RPA@r²SCAN run on Ni2AuIn (space group P4/mmm, #123) finished: formation energy = -0.13 eV/atom